First-principles data

Formula	Space group	System	Theory	Remark	Largest shift of a host atom [Å]
BaAu2SiSe4	I222	neutral Si-on-Au antisite, 32-atom cell	r2SCAN meta-GGA	-	0.801
Li10N3Br	P-6m2	neutral Xe interstitial, 28-atom cell	HSE06 hybrid DFT	-	1.466
Sc3Se	P1	neutral C interstitial, 32-atom cell	r2SCAN meta-GGA	-	0.362
Pt4S4Se3Te	P3m1	H_{i} (q = 0) center, supercell size: 36 atoms	r2SCAN+rVV10	-	0.241
Ca6As3O2	I4/mmm	Ca_{i} (q = 0) center, supercell size: 33 atoms	r2SCAN meta-GGA	-	0.491
La5B2N4O2	P-1	neutral B vacancy, 26-atom cell	r2SCAN meta-GGA	-	0.380
Sr4RuFeO8	Cmmm	V_{O} (q = 0) center (next to 1 Fe), supercell size: 28 atoms	r2SCAN meta-GGA	-	0.239
Hf6PdAs2	P31m	neutral Hf interstitial, 27-atom cell	r2SCAN meta-GGA	-	4.205
Sc3AsS2	Immm	S_{i} (q = 0) center, supercell size: 30 atoms	r2SCAN meta-GGA	-	0.981
Ca5MgS6	C2/m	Li_{i} (q = 0) center, supercell size: 36 atoms	r2SCAN meta-GGA	-	0.327
Y8Ge3TeSe4	R-3m	neutral B interstitial, 32-atom cell	r2SCAN meta-GGA	-	0.300
CsTe2O6	Fd-3m	H_{i} (q = 0) center, supercell size: 36 atoms	r2SCAN meta-GGA	-	0.843
Y2MnSe4	Fd-3m	neutral Cu interstitial, 28-atom cell	r2SCAN meta-GGA	-	0.204
Tl2Au4S3	Pmmn	neutral H interstitial, 36-atom cell	r2SCAN meta-GGA	-	0.338
SrMg4AgZn2	R-3m	neutral Mg interstitial, 32-atom cell	DFT (PBEsol)	-	0.769
Pb5S3SeTe	Imm2	Se_{i} (q = 0) center, supercell size: 30 atoms	r2SCAN meta-GGA	-	1.156
YPd9In2	P4/mmm	O_{i} (q = 0) center, supercell size: 24 atoms	r2SCAN meta-GGA	-	0.119
SrMoF6	P312	F_{i} (q = 0) center, supercell size: 24 atoms	r2SCAN meta-GGA	doubtful: the result may have an error that comes from the set-up or the analysis	2.078
La2ScAlO6	R3	O_{i} (q = 0) center, supercell size: 30 atoms	r2SCAN meta-GGA	-	0.708
YSc2Zn	P4/mmm	B_{i} (q = 0) center, supercell size: 32 atoms	r2SCAN meta-GGA	-	0.252
AuAl	P4/nmm	C_{i} (q = 0) center, supercell size: 32 atoms	r2SCAN meta-GGA	-	0.964
Cs2NaFeBr6	I4/mmm	neutral He interstitial, 30-atom cell	DFT (PBEsol)	not the ground state	0.165
Sn8Ge7Si	P3m1	Sn_{i} (q = 0) center, supercell size: 48 atoms	r2SCAN meta-GGA	-	2.040
Ag4GaSn	C2/m	neutral Sn interstitial, 24-atom cell	r2SCAN meta-GGA	-	3.296